## clean Si(100) (p(2×2), buckled dimers), one impact of a neutral 75 eV Ar atom, perpendicular impact on a slab at 0 K, lateral offsets of 1.79 Å from an uppermost Si and 0.84 Å from Si lying 1.4 Å below the top, depth positive below the highest host atom
r2SCAN molecular dynamics results
remark: one trajectory, not a mean
potential energy change at 545.9 fs: 27.39 eV

## glassy Zn₂SiO₄, reaction Zn-O + CH3OH → Zn-OCH3 + H-O of one molecule with one Zn-O bond, at a representative 2.01 Å Zn–O bond, with the attacked Zn coordinated by 4 O, and the leaving O by 1 Si and 3 Zn at 95°, 123° and 135° to that bond
transition-state theory on r2SCAN+rVV10 results
remark: not checked against measurements; a learned potential made the glass; other bonds change too; the search is unsure in glasses with a metal; includes a lasting rearrangement of the glass; no tunnelling or back reaction
log₁₀ of the pseudo-first-order rate constant per bond in s⁻¹, in equilibrium with gas at 1 bar and 400 °C: -17.3
log₁₀ of the pseudo-first-order rate constant per bond in s⁻¹, in equilibrium with gas at 1 bar and 900 °C: -8.5

## Sc_ad on free-standing ML 2H-MoTe₂
rev-vdW-DF2 results
remark: the same atoms are lower as another defect; not checked against measurements
binding energy of the free neutral atom to the sheet (positive if bound): 1.74 eV

## wurtzite GaN (P63mc), K on Ga's site, charge 0, spin 1, about Cs symmetry, nucleus: N with 3 Ga at 1.94 to 1.96 Å and 1 K at 2.35 Å, with the most spin, mean of 2 alike
PBEsol on HSE06 geometries results
¹⁴N isotropic hyperfine coupling constant: 9.22 MHz
dipolar hyperfine coupling T of ¹⁴N (A∥ = A_iso + 2T): 14.1 MHz
¹⁴N NQCC: 1.89 MHz
site spin magnetisation (Voronoi-cell integration): 0.600 electrons

## low-cristobalite SiO₂(101) with 4.9 single silanol groups per square nanometre, reaction O-Zr(NEtMe)3* + O3 → O-Zr(NEtMe)2(NMeCHMe-OOOH)* (oxidant's insertion; following O-H* + Zr(NEtMe)4 → O-Zr(NEtMe)3* + HNEtMe; the grafted Zr is bonded to one O and one OH of the surface), periodic surface cell, 1.63 nm²
HSE06-D3(BJ)//r2SCAN+rVV10 results
remark: not checked against measurements
energy change on going from the separated reactants to the product: -2.33 eV

## bond scission of adsorbed CHC(CF₃)O that gives CC(CF₃)O* and H* on iridium (100)
r2SCAN+rVV10//rev-vdW-DF2 results
remark: not checked against measurements
energy change of the surface reaction, each species adsorbed on its own: 0.26 eV

## amorphous Ga-Zn oxide (Ga:Zn = 1:2), Zn atom (bonded to 4 O; 3.68 Å from the defect) at an O vacancy (charge +2; the missing O was bonded to 1 Ga and 3 Zn; nearest metals Ga at 2.1 Å, Zn at 2.3 Å, Zn at 2.4 Å, Zn at 2.5 Å and Zn at 3.2 Å)
HSE06 on r2SCAN geometries results
remark: such values missed their lab check; a learned potential made the glass
⁶⁷Zn NMR quadrupolar coupling parameter C_Q: 20.3 MHz

## a bilayer of GaSe-type In2SSe (S-In-In-Se from the bottom) on GaSe-type In2SSe (Se-In-In-S from the bottom) in AbbA CbbC stacking, sites lettered from the bottom, anions in capitals
optB86b-vdW results
remark: not checked against measurements; sensitive to the choice of valence shells
stacking energy relative to AbbA BaaB: -3.92 meV per unit cell
distance from the top atomic plane of the lower layer to the bottom atomic plane of the upper layer: 2.846 Å

## SiH₃N(CH₃)₂* → N(CH₃)₂* + SiH₃* on Si-terminated CoSi₂(111) with 16.1 preadsorbed Si atoms/nm², cell cross-section 1.12 nm^2
optB88-vdW//rev-vdW-DF2 results
remark: the same calculation in rev-vdW-DF2 missed its lab check on clean surfaces' barriers; the clean surface's value is doubtful
coverage-induced shift of the transition-state energy from its clean-surface value, both relative to the gas phase: -0.13 eV

## reaction MoCp(CO)(NO)* → Mo(CO)(NO)* + (Cp)* on Mo(111)
RPBE//rev-vdW-DF2 results
remark: DFT didn't follow the whole path
activation energy from the adsorbed reactant: 1.51 eV

## Cl-terminated (1̄11) surface of monoclinic HfO₂ with 9.2 Cl atoms per nm², reaction Hf(NH2)4* → Hf vacancy + Hf(NH2)4(g) at a top Hf atom (originally bonded to 4 O and 3 Cl), 1.31 nm^2 surface supercell
RPBE//r2SCAN+rVV10 results
remark: not checked against measurements; includes the strain of a crowded layer; may include a rearrangement of the surface
energy to desorb the etch product: 2.00 eV

## alpha-aluminum oxide, Ag_Al center, charge +1, spin 1/2, about C1 symmetry, nucleus: Ag with 6 O at 1.96 to 2.12 Å, part of the defect and with the most spin
HSE06 results
site spin magnetisation (Voronoi-cell integration): 0.338 electrons
s-orbital spin population in the atom's PAW sphere: -0.005 electrons
local p-channel spin population (PAW-sphere projection): -0.007 electrons
d contribution to the site's PAW-sphere spin magnetisation: 0.358 electrons

## beta-Ga2O3 (C2/m), Mg on Ga's site next to a vacancy of Ga, on the Ga site with 4 O neighbours at a mean 1.84 Å and the Ga site with 6 O neighbours at a mean 2.00 Å, net spin 2 μB at charge -2 and 1 μB at charge -3, in a metastable form at charge -3
DD-r2SCAN results
remark: the pair isn't bound at some charges; its two charges lie on unlike sites; such barriers missed their lab check, and real ones can be far lower
classical thermal barrier for electron capture from the 1D configuration-coordinate model, starting charge state -2: 0.09 eV
Marcus barrier for conduction-band electron capture by the -2 charge state: 0.09 eV

## Y/Mo co-doped tetragonal HfO₂ (P42/nmc) with 6.25% Y and 3.12% Mo on the cation sites, unstressed, disorder represented by a single Hf₂₉Y₂MoO₆₄ quasirandom cell
r2SCAN results
remark: not checked against measurements
shortest lattice parameter of the pseudocubic cell: 5.079 Å
intermediate pseudocubic lattice constant: 5.091 Å
longest edge of the pseudocubic cell: 5.216 Å

## non-crystalline In–Ga–Zn oxide with [In]:[Ga]:[Zn] = 5:1:3, In atom (bonded to 5 O; 2.51 Å from the defect) at two interstitial H from a split H2 (charge 0; as one H on metal and a hydroxyl; the metals nearest to either H are Zn at 1.7 Å, Zn at 2.0 Å, In at 2.5 Å, In at 2.6 Å and In at 2.6 Å)
r2SCAN results
remark: such values missed their lab check, which had only other elements; a learned potential made the glass; the sign means little, as η is near 1
¹¹⁵In NMR quadrupolar coupling parameter C_Q: 224 MHz
η (EFG): 0.90

## 1T-hafnium disulfide (P3̄m1, No. 164), Ca_Hf center, using elemental reference phases for the atomic chemical potentials
r2SCAN+rVV10 with HSE06 band edges results
remark: not checked against measurements
ΔH_f (E_F = E_VBM + E_g/2): 2.07 eV
defect charge state q (E_F at midgap): -2 e

## F-substituted anatase TiO₂ (I41/amd) ([F] = 1.8×10²¹ cm⁻³, 3.12% of O sites), periodic dopants in the neutral charge state, lattice vectors of the r2SCAN-relaxed undoped host, spin-orbit effects omitted
LAK on r2SCAN geometries results
remark: the same calculation in HSE06 missed its lab check
optical effective mass of the undoped host in the rigid-band approximation at the same electron concentration: 1.14 mₑ
bare plasma frequency ω_p of the pristine host under rigid-band n-type doping to the same carrier density: 1.49 eV

## CH₂CH(CH₂)NH₂* → CH₂CH(CH₂)NH* + H* on the Al-terminated NiAl(100) surface
rev-vdW-DF2 results
remark: not checked against measurements
energy change of the surface reaction, each species adsorbed on its own: -0.87 eV

## InP (indium phosphide), Ru_In center, net spin moment: 0 μB for charge +1, 1 μB for charge 0
r2SCAN results
remark: such values missed their lab check
E(q = +1, R_eq of q = 0) − E(q = +1, R_eq of q = +1): 0.16 eV
S (q = +1, from the q = 0 geometry): 9.8
effective phonon energy at charge +1, +1/0 configuration coordinate: 14 meV
E(q = 0, R_eq of q = +1) − E(q = 0, R_eq of q = 0): 0.16 eV
S (q = 0, from the q = +1 geometry): 9.7
effective phonon energy at charge 0, +1/0 configuration coordinate: 14 meV

## clean (110)-oriented GaP surface, reaction Al (adatom) + Ga (top layer) → Al (top layer) + Ga (adatom) (incorporation of an adatom), periodic surface cell, 1.25 nm²
RPBE//r2SCAN+rVV10 results
remark: not checked against measurements
incorporation energy, with negative values meaning that incorporation is favored: -0.73 eV

## B-O hydrolysis step in the dissolution of borosilicate glass by liquid water (cluster model B(OH)₂-OSi(OH)₃), no explicit water beyond the model, etchant concentration 1 mol·L⁻¹, direct mechanism, no adduct formed
ωB97M-V/C-PCM//B3LYP-D4 results
remark: this method missed its lab check
ΔG‡ at 25 °C (maximum rise in G from the reactants or any prior minimum): 151.7 kJ/mol
log10 of the Eyring rate constant per bond (s⁻¹) in pure water at 25 °C: -13.8

## GaSb (gallium antimonide) (F4̄3m, No. 216), interstitial beryllium at the 30° Shockley partial with an antimony core, Burgers vector 1/6⟨112⟩, line along ⟨110⟩, glide plane (111), core structure: glide set, with its core atoms paired along the line, one defect per 17.3 Å of line
r2SCAN results
remark: this method missed its lab check in Si
defect–dislocation binding energy at E_F = E_V + 0.09 eV, positive for attraction: 0.84 eV
defect–dislocation binding energy at E_F = E_V + 0.36 eV, positive for attraction: 0.84 eV

## amorphous In-Zn mixed oxide with a molar In-to-Zn ratio of 1:5, O atom (bonded to 2 In and 2 Zn; 3.29 Å from the defect) at an O vacancy holding one H (charge +1; as H on metal; the missing O was bonded to 2 In and 2 Zn; nearest metals Zn at 1.9 Å, In at 2.2 Å, In at 2.4 Å, Zn at 2.7 Å and Zn at 3.6 Å)
r2SCAN results
remark: not checked against measurements; a learned potential made the glass; without the cell's charged background, about 0.2 eV higher per unit of positive charge; with the core hole its sign may differ
O 1s binding energy shift in the initial-state approximation, relative to the O mean in the pristine film: 0.29 eV
O 1s binding energy shift without final-state effects, relative to the same atom in the absence of the defect: 0.13 eV

## amorphous Ga-Zn oxide (Ga:Zn = 5:1), O atom (bonded to 2 Ga and 2 Zn; 3.34 Å from the defect) at an O vacancy (charge 0; the missing O was bonded to 3 Ga; nearest metals Ga at 1.6 Å, Ga at 1.7 Å, Ga at 2.3 Å, Ga at 3.2 Å and Ga at 3.3 Å)
r2SCAN results
remark: such values missed their lab check; a learned potential made the glass; includes a lasting rearrangement of the glass
electric quadrupole coupling constant C_Q of the O-17 nucleus: -3.50 MHz
η (EFG): 0.67

## the reaction CH3F* → CH3* + F* on Al-terminated Ni2Al3(10-11)
r2SCAN+rVV10//rev-vdW-DF2 results
remark: not checked against measurements
energy change of the surface reaction, each species adsorbed on its own: -3.17 eV

## interface model of monoclinic HfO₂(001) on a-SiO₂, Hf atom (bonded to 6 O at 2.04 to 2.17 Å; 2.2 Å from the defect's centre; 6.2 Å into the monoclinic HfO2 from the other interface) at an O vacancy (charge +1; spin moment 1 μB; 5.9 Å into the monoclinic HfO2 from the interface) in a stack
HSE06 results
remark: one small model of the interface
q_IAO(Hf) in the ground state: 1.46 e

## PtAl2 (Fm-3m), fluorite-type structure, in hydrostatic tension
RPBE results
σ_hyd (tensile, mean linear strain 0.8%): 2.80 GPa
σ_hyd (tensile, mean linear strain 2%): 6.42 GPa
σ_hyd (tensile, mean linear strain 4%): 11.1 GPa
σ_hyd (tensile, mean linear strain 6%): 14.4 GPa
σ_hyd (tensile, mean linear strain 8%): 16.6 GPa
σ_hyd (tensile, mean linear strain 10%): 18.0 GPa

## ZrO₂(1̄11) (monoclinic, clean surface), surface Zr atom (bonded to 6 O, and to 2 Br of the adsorbate; 1.3 Å below the adsorbate-free surface's top heavy atom) beside reacted Br2 (split into Br (on Zr) and Br (on O and Zr)), θ = 0.75 nm⁻²
r2SCAN ΔSCF on r2SCAN+rVV10 geometries results
remark: its lab check passed, but had no case like this; other products may be lower; less sure for a transition metal in a compound
zirconium 3d5/2 core-electron binding energy shift (ΔCEBE) from the same level in the substrate: 0.03 eV
initial-state term of ΔE_B(Zr 3d5/2) relative to the substrate line: 0.13 eV
Zr 3d5/2 core-level shift from the substrate line (final-state part only): -0.10 eV

## non-crystalline In–Ga–Zn oxide with [In]:[Ga]:[Zn] = 2:1:3, Ga atom (bonded to 5 O; 3.69 Å from the defect) at interstitial H (charge +1; as a hydroxyl; nearest metals Zn at 2.4 Å, Zn at 2.5 Å, In at 2.5 Å, Ga at 2.7 Å and In at 2.7 Å)
r2SCAN results
remark: such values missed their lab check; a learned potential made the glass; includes a lasting rearrangement of the glass
⁷¹Ga NMR quadrupolar coupling parameter C_Q: -12.6 MHz
η (EFG): 0.87

## the aqueous cleavage of the Ge-Ge bond of Ge(GeH3)(OH)2-GeH3 (a cluster model of germanium) by F⁻, 2 further explicit waters, etchant at 1 mol/L, associative path
ωB97M-V/C-PCM//B3LYP-D4 results
remark: this method missed its lab check; ωB97M-V's barriers for Ge and SiGe are far above those from measured etch rates
ΔG‡ at 25 °C (maximum rise in G from the reactants or any prior minimum): 89.3 kJ/mol
log10 of the per-bond transition state theory rate in s⁻¹ at 25 °C in 1 M etchant: -2.8

## all-amorphous Al₂O₃-on-InGaZnO₄ stack, O atom (bonded to 3 Al at 1.77 to 1.95 Å; 2.9 Å from the defect's centre; 2.7 Å into the amorphous Al2O3 from the interface) at an O vacancy with added S (charge 0; 5.3 Å into the amorphous Al2O3 from the interface) in a stack
HSE06 ΔSCF results
remark: atoms' shifts narrowly missed their lab check; one small model of the interface
O 1s binding energy shift relative to the average inside the defect-free amorphous Al₂O₃: -0.39 eV

## Al(CH₃)F₂* on Al/Ru-terminated RuAl(110)
detailed balance with unit sticking on optB88-vdW//rev-vdW-DF2 results
remark: the same calculation in rev-vdW-DF2 missed its lab check on binding energies
desorption rate constant at 200 °C, log10(k/s⁻¹): 0.4
desorption rate constant at 300 °C, log10(k/s⁻¹): 3.4
desorption rate constant at 400 °C, log10(k/s⁻¹): 5.4